{"compound": "amorphous In-Ga-O with In:Ga = 1:2", "system": "O atom (neighbours Ga at 1.92 Å (which has 4 O), Ga at 1.95 Å (4 O), Ga at 2.03 Å (5 O), In at 2.59 Å (6 O); 3.77 Å from the defect) at interstitial H (charge -1; as H on metal; nearest metals Ga at 1.5 Å, In at 2.7 Å, Ga at 2.8 Å, Ga at 3.5 Å and Ga at 3.6 Å)", "method": "r²SCAN", "remark": "not checked against measurements; a learned potential made the glass; usually not the lowest form at this charge; includes a lasting rearrangement of the glass; without the cell's charged background, about 0.2 eV higher per unit of positive charge; with the core hole its sign may differ", "initial-state contribution to the O 1s binding energy shift from the average over O atoms in the defect-free film [eV]": 1.05, "O 1s binding energy shift without final-state effects, relative to the same atom in the absence of the defect [eV]": 0.32}
{"compound": "amorphous In-Ga-Zn-O (In:Ga:Zn = 5:1:3)", "system": "O atom (bonded to 3 In; 3.80 Å from the defect) at an O vacancy with one H 3.0 Å away (charge -1; as H on metal; the missing O was bonded to 1 Ga and 2 Zn; the metals nearest to the vacant site are Ga at 1.6 Å, Zn at 1.7 Å, Zn at 2.0 Å, Zn at 3.0 Å and Zn at 3.2 Å)", "method": "r²SCAN", "remark": "not checked against measurements; a learned potential made the glass; it may ionize in a larger cell; metals trap two of the electrons, and in HSE06 such forms are almost never as stable as charge +1; without the cell's charged background, about 0.2 eV higher per unit of positive charge; with the core hole its sign may differ", "initial-state contribution to the O 1s binding energy shift from the average over O atoms in the defect-free film [eV]": -0.46, "O 1s binding energy shift without final-state effects, relative to the same atom in the absence of the defect [eV]": -0.04}